According to r²SCAN+rVV10, anti-aligned bilayer SnS2 under interlayer sliding (initial stacking AbC AcB, final stacking AbC BaC) (under a vertical pressure of 8 GPa, sites lettered from the bottom, anions in capitals) (remark: not checked against measurements) has a shear domain wall energy γ_DW from the Frenkel-Kontorova model of 1.635 eV/nm, a Frenkel-Kontorova tensile soliton energy of 2.660 eV/nm and a tensile soliton width (Frenkel-Kontorova model) of 2.78 nm.